Calculated properties

r2SCAN+rVV10 run on α-cristobalite SiO₂(101) with a single-silanol density of 4.9 nm⁻², band of the Hf-O stretch of O bonded to Hf and Ta (one mode per cell) at the reacting site after the step Ta-O-H* + HfCl4 → Ta-O-HfCl3* + HCl (earlier: TaCl5 binds at O-H and loses Cl as HCl, then H2O replaces the grafted group's Cl with OH, releasing HCl (four times)), 1.6 nm² per periodic cell (remark: not checked against measurements; the product may have lower forms) finished: infrared intensity I_⊥ (per cell, field perpendicular to the surface plane) = 44 km/mol